r2SCAN on r2SCAN+rVV10 geometries predicts that a surface Hf atom (bonded to 6 O, and to I of the adsorbate; 1.5 Å below the adsorbate-free surface's top heavy atom) beside reacted HI (split into I (on Hf) and H (on O)) on hydroxylated monoclinic HfO2(-111), with 2.3 terminal OH and 2.3 bridging OH per nm² (coverage 0.76 per nm²) (remark: other products may be lower) has a Q_Bader of Hf (ground state) of 2.60 e and a Bader charge of Hf with the core hole (hole charge included) of 2.65 e.